Calculated properties

r²SCAN gives tetragonal TaSiAs [P4/nmm] (+1% equibiaxial strain in (001)) a computed VBM–CBM gap of 0.0 eV. GGA-PBE predicts that tetragonal Pt2NiCu9 [P4/mmm] (remark: doubtful) has a density of states within about 0.4 eV of the Fermi energy of 0.457 states/eV per atom. PBEsol+D3(BJ) gives rhombohedral BaSrO2 [R-3m] (-1.5% equibiaxial strain in (0001)) a cell volume per atom of 18 A^3/atom. GGA-PBE gives AuBe5-type HfNi5 a cell volume per atom of 12 A^3/atom. GGA-PBE gives orthorhombic Ti4VCN4 [Immm] (+1.6% equibiaxial strain in (001)) a density of states within about 0.2 eV of the Fermi energy of 0.506 states/eV per atom. GGA-PBEsol predicts that rhombohedral Al2AsP [R3m] (+1.5% equibiaxial strain in (11-20)) has a static dielectric constant ε0 of 11. BLYP gives Pb2SSe [P4/mmm] a ΔE relative to R-3m of 10.10 meV atom⁻¹. MACE-MPA-0 (machine-learned potential) predicts that MoFe2B4 [Immm] (+1.5% uniaxial strain along [001], other dimensions held) has a strain-induced change in total energy of 3.104 meV atom⁻¹ and a uniaxial stress (tension positive) of 7.760 GPa. GGA-PBE gives tetragonal SrAl2HfO6 [P4/mmm] (at 3 gigapascals) a me* of 0.59 m_e. GGA-PBE gives cubic GeSiO4 [F-43m] a cell volume per atom of 19 A^3/atom. GGA-PBE gives orthorhombic Ta2AuAg [Pmmm] a cell volume per atom of 18 A^3/atom. PET-OMat-S (machine-learned potential) gives WC-type NbN (-2.4% equibiaxial strain in (10-10)) (remark: without LO-TO splitting) an ω_max(Γ) of 585 cm-1. GGA-PBEsol predicts that a sheet of PtTe2 has an average nearest-neighbor distance of 2.669 Å, a distance between the outermost atomic planes of 2.753 Å, a unit-cell parameter a of 3.960 Å and a mean Te-site bond distance (CN = 3) of 2.669 Å. GGA-PBE gives monoclinic Ga5AlAs6 [Cm] (-1.5% equibiaxial strain in (001)) a me* of 0.03 m_e. GGA-PBEsol predicts that InS [I4/mcm] (+2.25% uniaxial strain along [110], other dimensions held) has a computed VBM–CBM gap of 0.0 eV. Measurements on unstrained InS (orthorhombic, Pnnm) find a band gap of 1.9 eV. GGA-PBEsol gives cubic CdIn2S4 [Fd-3m] a unit-cell parameter a of 10.84 Å, a crystal density of 4.912 g/cm^3 and an average nearest-neighbor distance of 2.546 Å. As measured, it has a = 10.86 Å (spinel) and a density of 5 g/cm³. SevenNet-0 (machine-learned potential) predicts that monoclinic WMn3Co4P4 [Pm] (+2.25% equibiaxial strain in (100)) has a strain-induced change in total energy of 6.488 meV atom⁻¹ and a half-trace of the in-plane stress tensor (compression negative) of 3.961 GPa. PET-OMAD-S+D3(BJ) (machine-learned potential) gives SrMg2Bi2 [P-3m1] a cell volume per atom of 30 A^3/atom. PBEsol+D3(BJ) predicts that a sheet of In2SeS (remark: doubtful) has an EA of 4.8 eV. PBE+D3(BJ) predicts that cubic Cs2NaAlCl6 [Fm-3m] (-3% (001) biaxial strain, out-of-plane dimension fixed) (remark: doubtful) has a harmonic mean of the directional hole effective masses of 1.472 m_e. rev-vdW-DF2 gives SnPbSeTe [P4/nmm] a formation enthalpy of -0.4 eV/atom. SevenNet-0 (machine-learned potential) gives Sc2In2GaN5 [Imm2] a minimum optical phonon frequency ω_min at the Γ point (imaginary modes negative) of -118.0 cm-1. HSE06@PBE gives orthorhombic Sb2Te3 [Pnma] ([001] axis strained by +2.4%, remaining dimensions unchanged) a computed minimum direct band gap of 0.837 eV. SevenNet-0 (machine-learned potential) predicts that tetragonal BaPbHf2O6 [I-42m] (remark: without LO-TO splitting) has an ω_max(Γ) of 776 cm-1.